Formula, Symmetry, System, Theory, Remark, Result
Sr2TlInBr5Cl, P1, -, GW (G0W0 from PBEsol), -, calculated band gap 5.38 eV
V2Pd8NiRu, C2/m, +0.8% [010] uniaxial strain, DFT-PBEsol, without LO-TO splitting, highest zone-center phonon 248 cm⁻¹